At the HSE06 level, potassium neodymium double tungstate (KNdW$_2$O$_8$) (C2/m, no. 12) shows a largest spin moment on one atom of 2.818 μB.
According to PBEsol, neutral interstitial xenon (Xe$_{i}$) in Y$_8$Te (P$\bar{6}$2m, no. 189) (Y-rich case, periodic cell with 27 atoms) has a formation energy of 4.0 eV.
At the r2SCAN level, vanadium at the tantalum position in TaZn$_2$Al$_5$ (C2/m, no. 12) (1-in-4 replacement) shows a substitution energy of 0.2 eV.
At the PBEsol level, the TiZn$_6$ (0001) surface (R$\bar{3}$m, no. 166) (20.7 Å slab) shows a density of states within about 0.2 eV of the Fermi level of 0.476 states/eV per atom.